With DD-PBE0 on HSE06 geometries, we obtain for interstitial H in monoclinic ZrO2 in P21/c (charge 0, spin 1/2, about C1 symmetry, nucleus: O with 4 Zr at 2.15 to 2.26 Å, 3.88 Å from the atom with the most spin) (remark: this charge is never the stable one) an isotropic ¹⁷O hyperfine constant A_iso of -0.72 MHz, an anisotropic ¹⁷O hyperfine coupling constant b (A∥ = a + 2b) of -2.88 MHz, a nuclear quadrupole coupling constant of ¹⁷O of -0.61 MHz and a ∫(ρ↑ − ρ↓) dV over the atom's Voronoi cell of 0.031 electrons.
Calculations on Si substituting for Hf in monoclinic hafnium dioxide in P2_1/c (charge -1, spin 1/2, about C1 symmetry, nucleus: O with 1 Si at 1.70 Å and 2 Hf at 2.13 Å, 1.7 Å from the atom with the most spin) with r2SCAN on HSE06 geometries (remark: in a test radical the isotropic part was over 25% off the all-electron value) yield an isotropic ¹⁷O hyperfine constant A_iso of -32.5 MHz and an anisotropic ¹⁷O hyperfine coupling constant b (A∥ = a + 2b) of -7.66 MHz.
Calculations on Ga substituting for Si paired with P substituting for Si in α-quartz silicon dioxide in P3_221 (charge -1, spin 1/2, about C1 symmetry, nucleus: O with 1 Si at 1.61 Å and 1 P at 1.69 Å, 1.69 Å from the atom with the most spin) with r2SCAN on HSE06 geometries (remark: this charge is never the stable one; in a test radical the isotropic part was over 25% off the all-electron value) yield an isotropic ¹⁷O hyperfine constant A_iso of -158 MHz and an anisotropic ¹⁷O hyperfine coupling constant b (A∥ = a + 2b) of -28.3 MHz.
Calculations on interstitial Cu in corundum (aluminium oxide) (charge 0, spin 1/2, about C1 symmetry, nucleus: O with 4 Al at 1.87 to 2.00 Å, 1.89 Å from the atom with the most spin) with r2SCAN on HSE06 geometries (remark: this charge is never the stable one; in a test radical the isotropic part was over 25% off the all-electron value) yield an isotropic ¹⁷O hyperfine constant A_iso of -29.0 MHz and an anisotropic ¹⁷O hyperfine coupling constant b (A∥ = a + 2b) of -2.05 MHz.
With PBEsol on HSE06 geometries, we obtain for Li substituting for Zn in monoclinic InGaZnO4 (indium gallium zinc oxide) in P2/m (Ga and Zn ordered in rows, charge 0, spin 1/2, about C1 symmetry, nucleus: O with 1 Li at 1.95 Å and 3 In at 2.13 to 2.14 Å, 2.84 Å from the atom with the most spin) an isotropic ¹⁷O hyperfine constant A_iso of -3.10 MHz, an anisotropic ¹⁷O hyperfine coupling constant b (A∥ = a + 2b) of -8.20 MHz, a nuclear quadrupole coupling constant of ¹⁷O of 2.47 MHz and a ∫(ρ↑ − ρ↓) dV over the atom's Voronoi cell of 0.052 electrons.
With HSE06 hybrid DFT, we obtain for Zn on In's site in bixbyite In2O3 in Ia-3 (charge 0, spin 1/2, on the In site with 6 O at a mean 2.19 Å, about C2 symmetry, nucleus: O with 4 In at 2.18 to 2.26 Å, 2.92 Å from the atom with the most spin, mean of 2 alike) (remark: a lower, rearranged state exists) an isotropic ¹⁷O hyperfine constant A_iso of -0.89 MHz, an anisotropic ¹⁷O hyperfine coupling constant b (A∥ = a + 2b) of -4.69 MHz, a nuclear quadrupole coupling constant of ¹⁷O of 2.14 MHz, an EFG asymmetry parameter η of 0.78, a ∫(ρ↑ − ρ↓) dV over the atom's Voronoi cell of 0.025 electrons and a site-projected net spin of p character (PAW sphere) of 0.024 electrons.
Calculations on F substituting for O paired with interstitial H in monoclinic HfZrO4 (hafnium zirconate) in Pc (polar orthorhombic phase, Hf and Zr in alternate (001) planes, charge +1, spin 1/2, on the O site with 1 Hf and 2 Zr at a mean 2.11 Å, about C1 symmetry, nucleus: O with 2 Hf at 2.14 to 2.18 Å and 2 Zr at 2.14 to 2.18 Å, 2.18 Å from the atom with the most spin) with DD-PBE0 on HSE06 geometries (remark: this charge is never the stable one) yield an isotropic ¹⁷O hyperfine constant A_iso of -2.96 MHz, an anisotropic ¹⁷O hyperfine coupling constant b (A∥ = a + 2b) of -6.73 MHz, a nuclear quadrupole coupling constant of ¹⁷O of -0.80 MHz and a ∫(ρ↑ − ρ↓) dV over the atom's Voronoi cell of 0.081 electrons.
Calculations on Al substituting for Ga paired with a Ga vacancy defect in beta-gallia (charge -1, spin 1, on the Ga site with 4 O at a mean 1.84 Å and the Ga site with 4 O at a mean 1.84 Å, about C2h symmetry, nucleus: O with 2 Ga at 1.97 Å, with the most spin, mean of 2 alike) with r2SCAN on HSE06 geometries (remark: in a test radical the isotropic part was over 25% off the all-electron value) yield an isotropic ¹⁷O hyperfine constant A_iso of -51.0 MHz and an anisotropic ¹⁷O hyperfine coupling constant b (A∥ = a + 2b) of -65.0 MHz.
With PBEsol on HSE06 geometries, we obtain for Cu substituting for Zn paired with a Zn vacancy defect in ZnO (zinc(II) oxide) (charge 0, spin 3/2, about C1 symmetry, nucleus: O with 1 Cu at 1.90 Å and 3 Zn at 2.01 to 2.02 Å, 1.9 Å from the atom with the most spin, mean of 2 alike) (remark: another electronic state than HSE06's; sensitive to the k-mesh) an isotropic ¹⁷O hyperfine constant A_iso of -8.62 MHz, an anisotropic ¹⁷O hyperfine coupling constant b (A∥ = a + 2b) of -6.31 MHz, a nuclear quadrupole coupling constant of ¹⁷O of -1.93 MHz and a ∫(ρ↑ − ρ↓) dV over the atom's Voronoi cell of 0.169 electrons.